Computed values

pyrite-type ruthenium ditelluride, pressure: 3 GPa | PET-OMAD-S (machine-learned potential) | shear modulus (Hill average) 76.19 GPa | Young's modulus (Hill average) 191.5 GPa | elastic constant C11 254.3 GPa | elastic constant C12 69.35 GPa | elastic constant C44 66.93 GPa | Poisson's ratio (Hill average) 0.256
Sc2SnSiO7 (Cm) | rigid-ion Morse (force field) (remark: doubtful: it relaxed to a cell whose proportions differ from the given one's by over 8%) | volume 13 Å³/atom
CdHgZn2Se4 (P3m1), under +4.5% shear between [11-20] and [1-100] | r2SCAN+D3(BJ)+SOC | calculated smallest direct gap 0.491 eV
Y2NiIn (P4/mmm) | DFT (r2SCAN) | resistivity from phonons at 300 K (in the basal plane) 27.82 μΩ cm | electron-phonon coupling constant λ 0.482 | electrons' mean free path at 300 K 4.890 nm
Nb6Pt3CuNi2 (C2/m), pressure: 5 GPa | PET-OMAD-S (machine-learned potential) | lowest optical phonon at the zone centre (negative if imaginary) 86.91 cm⁻¹
Cu5Sn (C2/m) | DFT (r2SCAN) | volume 13 Å³/atom
N2S3O2 (C2/c), at 2 GPa | RS-DDH | calculated band gap 2.6 eV
Cu2GaBS4 (I-4) | evGW@r2SCAN | calculated band gap 2.9 eV
Ga2SbAs (Cm) | DFT (PBEsol) | calculated band gap 0.0 eV; vs observed: GaAs0.5Sb0.5 (alloy, F-43m): band gap = 0.81 eV
Mn2CoGa (F-43m), +1.6% (111) biaxial strain | LAK | density of states within about 0.2 eV of the Fermi level 0.609 states/eV per atom | mean Fermi velocity 3.485 10⁵ m/s | spin polarisation near the Fermi level -36.53 % | largest spin moment on one atom 3.674 μB
Ti4Nb4Se3S (I4mm) | vdW-DF-cx (remark: doubtful: it includes the strain energy of another functional's geometry) | energy of mixing from TiNbSe and TiNbS in the P4/nmm structure 4.052 meV/atom
In2Ga (C2/m), in the unit cell of In2Sn | DFT (PBEsol) (remark: doubtful) | density of states within about 0.2 eV of the Fermi level 0.479 states/eV per atom